PET-MAD-S 1.6 (machine-learned potential) predicts that rhombohedral LiAgCl2 in R-3m (remark: without LO-TO splitting) has a highest Γ-point phonon frequency of 276 cm^-1. PET-OMat-S (machine-learned potential) gives trigonal ZrSiGe2 in P3m1 (remark: without LO-TO splitting) a highest Γ-point phonon frequency of 374 cm^-1. LDA gives cubic AgZn in Pm-3m (same cell size and shape as HfZn) (remark: without LO-TO splitting) a highest Γ-point phonon frequency of 108 cm^-1. PBE gives tetragonal Sc3InAl2N6 in P4mm (-0.8% equibiaxial strain in (001)) (remark: without LO-TO splitting) a highest Γ-point phonon frequency of 778 cm^-1.